{"formula": "Ge–O bond cleavage in Ge(OH)₃-OGe(OH)₃ (a cluster model of GeO₂) by H₂O₂ in aqueous solution with the reagent's O–O bond left intact", "case": "3 additional explicit H₂O, etchant at 1 mol L⁻¹, associative reaction path", "xc": "r2SCAN-D4/SMD//B3LYP-D4", "remark": "this method missed its lab check", "Δ‡G at 25 °C (greatest increase from the reactants or any preceding local minimum) [kJ mol⁻¹]": 34.8, "log10 of the pseudo-first-order Eyring rate constant per bond in s⁻¹ at 25 °C and 1 mol/L etchant": 6.7}
{"formula": "amorphous In-Ga-Zn oxide (In:Ga:Zn = 2:1:1)", "case": "Ga atom (bonded to 4 O; 3.81 Å from the defect) at interstitial H (charge -1; as a hydroxyl; nearest metals Ga at 2.4 Å, In at 2.7 Å, In at 2.7 Å, In at 2.8 Å and In at 2.8 Å)", "xc": "LAK on r2SCAN geometries", "remark": "such values missed their lab check; a learned potential made the glass; metals trap two of the electrons, and in HSE06 such forms are almost never as stable as charge +1", "⁷¹Ga quadrupolar coupling constant C_Q [MHz]": -21.0}
{"formula": "V_O near the a-Al₂O₃/a-SiO₂ interface", "case": "0.6 Å into the amorphous Al2O3 from interface 1, total charge 0, reaction: the O vacancy + H2 → 2 H on its cations", "xc": "r2SCAN+rVV10 + transition-state theory with a kT/h prefactor", "remark": "one path at one site in one model; not checked against measurements", "log10(k_f/s⁻¹) with zero-point energy correction at 125 °C": 4.9, "log10(k_f/s⁻¹) with zero-point energy correction at 400 °C": 8.4, "base-10 logarithm of the reverse rate constant (s⁻¹) including zero-point energy at 125 °C": -8.7, "base-10 logarithm of the reverse rate constant (s⁻¹) including zero-point energy at 400 °C": 0.3}
{"formula": "gaseous AlCl2(AsH3)⁻", "case": "singlet, in loosely held pieces, anion of: (arsine)dichloroaluminium", "xc": "ωB97X-D3(BJ)", "vibrational zero-point energy [eV]": 0.700, "lowest harmonic vibrational frequency [cm⁻¹]": 38, "highest harmonic frequency [cm⁻¹]": 2314}
{"formula": "amorphous In-Ga-Zn oxide (In:Ga:Zn = 2:2:1)", "case": "O atom (bonded to 2 In and 1 Ga; 3.99 Å from the defect) at interstitial H (charge +1; as a hydroxyl; nearest metals Zn at 2.3 Å, In at 2.5 Å, Zn at 2.6 Å, In at 2.6 Å and In at 2.8 Å)", "xc": "HSE06 on r2SCAN geometries", "remark": "such values missed their lab check; a learned potential made the glass", "C_Q(¹⁷O) [MHz]": 5.28}
{"formula": "gaseous ZnCl(NiPr2)⁻", "case": "doublet, anion of: chloro(diisopropylamido)zinc", "xc": "ωB97X-D3(BJ)", "stockholder (Hirshfeld) charge on Zn [e]": 0.10, "stockholder (Hirshfeld) charge on Cl [e]": -0.49, "Hirshfeld charge on the diisopropylamido ligand [e]": -0.62, "net Hirshfeld spin population at the Zn site": 0.73, "net Hirshfeld spin population at the Cl site": 0.09, "Hirshfeld spin population on the diisopropylamido ligand": 0.18}
{"formula": "gaseous MnI(CO)5", "case": "name: pentacarbonyliodomanganese", "xc": "B2GP-PLYP-D3(BJ)//ωB97X-D3(BJ)", "remark": "not checked against measurements; spin-contaminated; probably a little low, as the bonds to iodine come out too short", "vertical detachment energy of the anion [eV]": 2.11}
{"formula": "diamond-cubic Ge", "sg": "Fd-3m", "case": "Pd migration by the interstitial mechanism, path: the lowest for long-range travel, charge 0", "xc": "hybrid DFT (HSE06)", "remark": "the same calculation in r2SCAN missed its lab check", "minimum eigenvalue of ΔP_ij = P_ij(saddle) − ⟨P_ij(ground state)⟩, averaged over orientations, P being the elastic dipole tensor (positive for expansion) [eV]": -1.8, "second-largest eigenvalue of the migration dipole tensor P_sad − ⟨P_gs⟩, ground state averaged over its orientations, positive sign for dilation [eV]": -1.2, "largest principal value of the saddle-point elastic dipole tensor relative to the orientationally averaged ground-state dipole tensor (positive for lattice expansion) [eV]": -0.6}
{"formula": "breaking of the Ge-H bond by aqueous HF₂⁻ in germanium modeled as the cluster GeH(GeH₃)F-H", "case": "explicit solvation by 3 extra waters, 1 molar etchant, direct channel, not via an adduct", "xc": "LC-ωPBE-D3(BJ)/SMD//B3LYP-D4", "remark": "this method missed its lab check; the change with temperature is unreliable; ωB97M-V's barriers for Ge and SiGe are far above those from measured etch rates", "log10 of the pseudo-first-order Eyring rate constant per bond in s⁻¹ at 80 °C and 1 mol/L etchant": -7.5}
{"formula": "first intermediate in the aqueous cleavage of the Si-N bond of Si(NHSiH3)2F-NHSiH3 (a cluster model of silicon nitride) by water", "case": "3 further explicit waters, in pure water, associative path; at this point: adduct", "xc": "ωB97M-V/SMD//B3LYP-D4", "Si–N(leaving group) Wiberg bond index": 0.75, "intrinsic atomic orbital (IAO) charge on the Si center [e]": 1.77, "net atomic charge of the leaving N from IAO population analysis [e]": -1.18, "Wiberg bond order (WBO) of the new silicon–oxygen bond": 0.39}
{"formula": "H-containing amorphous SiOCN (11 at.% H, simulated as Si₄₀O₄₀N₁₈C₁₀H₁₄)", "case": "one H2O molecule, migration saddle point at a single cell's bottleneck, within a ring of 8 Si, 1 C, 2 N and 5 O, nearest atom of the unperturbed glass 2.09 Å from the center, H–O the shortest contact at 1.72 Å", "xc": "r2SCAN+rVV10", "remark": "the glass is a bond-switching model; for the intact gas, which may also react with the glass", "rigid-host harmonic frequency ω of guest mode 7 (in descending order of frequency) [cm⁻¹]": 250, "rigid-host harmonic frequency ω of guest mode 8 (in descending order of frequency) [cm⁻¹]": 210}
{"formula": "Gd-substituted polar orthorhombic ZrO₂ with Gd on 6.25% of cation sites and 1.56% of the O sites vacant to compensate it", "case": "on a (001) polar-phase template at +2% epitaxial strain, in its own energetically favored orientation, one Zr₃₀Gd₂O₆₃ quasirandom configuration", "xc": "DFT-PBEsol", "remark": "not checked against measurements", "total energy difference with respect to the Pca2_1 ferroelectric film [meV per formula unit]": -13.2}